First-principles data

compound	space group	case	method	formation energy [eV]
columbite-type NiV2O6	Pbcn	neutral Ni vacancy, Ni-rich	r²SCAN+U	5.36
Ni5PtZn2	I4/mmm	neutral Zn monovacancy (VZn), Zn-rich chemical potentials	r2SCAN	2.28